Simulation summary

| Compound | Symmetry | Case | Method | Remark | Highest zone-center phonon frequency [cm⁻¹] |
|---|---|---|---|---|---|
| Cs2Cu2SSe | Amm2 | - | DFT-PBEsol | without LO-TO splitting | 409 |
| ZrMo4VN6 | R3, #146 | - | PET-OMat-S (machine-learned potential) | without LO-TO splitting | 603 |
| YPd2Al | P63/mmc | at 9 GPa | DFT-PBEsol | without LO-TO splitting | 327 |
| trinickel silicide | Fm-3m, #225 | - | DFT-PBEsol | without LO-TO splitting | 308 |
| SbI3Br2Cl6 | P-1 | at 3 GPa | rVV10 | without LO-TO splitting | 336 |
| Si2S3O | C2, #5 | +1% biaxial strain in the (010) plane | HSE12s | without LO-TO splitting | 1000 |
| InGa3Te2Se2 | R3m | +1% biaxial strain in the (0001) plane | PET-OMat-S+D3(BJ) (machine-learned potential) | without LO-TO splitting | 276 |
| In4BiSb2Se | I-42m, #121 | -1% biaxial strain in the (100) plane | DFT-PBEsol | without LO-TO splitting | 169 |
| CaZnGe | F-43m, #216 | - | DFT-PBEsol | without LO-TO splitting | 227 |
| ScRhAu2 | P4/mmm, #123 | - | DFT (LDA) | without LO-TO splitting | 237 |
| Ti3C2N | P-3m1, #164 | - | DFT-PBEsol | without LO-TO splitting | 697 |
| MgIr2In | Fm-3m, #225 | - | DFT-r2SCAN | without LO-TO splitting | 298 |